Simulation summary

crystal; symmetry; experimental value; method; result
Rb2NaFeF6; Fm-3m; -; r²SCAN+U; "mass per unit volume 4.01 g/cc; energy relative to the most stable decomposition products -49 meV/atom"
S3O4Cl4; P1; -; r²SCAN+D3; mass per unit volume 1.94 g/cc
gold oxychloride; R-3; -; r²SCAN; "mass per unit volume 7.08 g/cc; energy relative to the most stable decomposition products -29 meV/atom; atomisation energy per atom 2.81 eV per atom"
cesium tin tribromide; I4/mcm; -; r²SCAN+rVV10; "mass per unit volume 4.29 g/cc; energy relative to the most stable decomposition products 1 meV/atom; atomisation energy per atom 3.09 eV per atom"
RbK5O3; P4/nmm; -; r²SCAN; "mass per unit volume 2.79 g/cc; energy relative to the most stable decomposition products 9 meV/atom; atomisation energy per atom 2.64 eV per atom"
AsTeCl; P3m1; -; r²SCAN+rVV10; "mass per unit volume 4.93 g/cc; atomisation energy per atom 2.70 eV per atom"
K3Sc3Zr2O10; C2/m; -; r²SCAN+rVV10; "mass per unit volume 3.59 g/cc; energy relative to the most stable decomposition products 40 meV/atom; atomisation energy per atom 6.40 eV per atom"
MoAs2P6; C2/m; -; r²SCAN; "mass per unit volume 4.18 g/cc; energy relative to the most stable decomposition products 61 meV/atom; atomisation energy per atom 3.68 eV per atom; density of states at the Fermi level 0.08 per eV per atom"
CrMo2O6; P4_2/mnm; -; PBE; "mass per unit volume 5.86 g/cc; energy relative to the most stable decomposition products 19 meV/atom; atomisation energy per atom 5.88 eV per atom; density of states at the Fermi level 0.38 per eV per atom"
LiCuF4; P21212; -; r²SCAN; "mass per unit volume 4.01 g/cc; energy relative to the most stable decomposition products -11 meV/atom; atomisation energy per atom 3.69 eV per atom"
sulphotsumoite (Bi3Te2S); -; density = 8.13 g/cm³ (sulphotsumoite, calculated from cell, X-ray); vdW-DF-cx; "mass per unit volume 8.06 g/cc; energy relative to the most stable decomposition products 12 meV/atom; density of states at the Fermi level 0.04 per eV per atom"
UIr2Si2; P4/nmm; -; r²SCAN; "mass per unit volume 13.45 g/cc; energy relative to the most stable decomposition products 16 meV/atom; atomisation energy per atom 6.77 eV per atom; density of states at the Fermi level 0.64 per eV per atom"